Calculated properties

CdAl2GeN4 (space group I-42m), on the lattice of ZnAl2GeN4 | HSE06 | calculated band gap 3.87 eV
FeKO3 (space group No. 146) | PBEsol+DMFT | calculated band gap 1.44 eV
AlCuY4Zn2 (space group No. 166) | r2SCAN | calculated band gap 0.00 eV
CuGaIrPd (space group No. 216), -2% equibiaxial strain in (001) | HSEsol+SOC | calculated band gap 0.00 eV
ordered Ga0.2Al0.8As0.8Sb0.2 (space group No. 44), in the InAl4As4Sb lattice | HSE06 | calculated band gap 1.63 eV
ClI2K3 (space group No. 164) | HSE06 | calculated band gap 4.81 eV
Mg2Cd2Se3S (space group P1) | HSE06 | calculated band gap 2.19 eV
InAlO3 (space group R3c), on the lattice of BiAlO3 | mBJ | calculated band gap 3.66 eV
LiCdSeI (space group R3m) | HSE06 | calculated band gap 2.32 eV
Mn2TaTi4V3 (space group No. 38), uniaxial strain ∥ [100]: +3% | HSE06 | calculated band gap 0.00 eV
spinel nickel germanate, +2% biaxial strain parallel to (001), zero out-of-plane strain | PBEsol0 | calculated band gap 4.34 eV
Au2CuTe4V (space group No. 111) | WC | calculated band gap 0.17 eV
AlF6RbSn (space group No. 1) | DD-r2SCANH | calculated band gap 8.13 eV
W (space group Ibam) | HSE06 | calculated band gap 0.00 eV [measured: W (Im-3m): band gap 0 eV (a metal, no gap)]
YGe2NbO8 (space group I-4m2) | DD-RSH-CAM | calculated band gap 5.87 eV
Li2NaAuO (space group P4/mmm) | LDA | calculated band gap 1.17 eV
Cl4PbSn (space group No. 2) | PBEsol | calculated band gap 2.73 eV
NOP (space group No. 24), -3% equibiaxial strain in (010) | HSE06 | calculated band gap 6.51 eV
bcc sulfur hexafluoride (space group No. 229), P = 8 GPa | HSE06+D3 | calculated band gap 9.61 eV
AlBN2 (space group Pm), +2% uniaxial strain along [100] | HSE06 | calculated band gap 2.74 eV
AgSn (space group No. 38) | PBEsol | calculated band gap 0.00 eV
RbScTe2 (space group No. 166), uniaxial strain ∥ [1-100]: +0.5% | HSE06 | calculated band gap 1.64 eV
Al5Nb (space group No. 182) | WC | calculated band gap 0.00 eV
BaPdNiAl (space group R3m) | HSE06 | calculated band gap 0.00 eV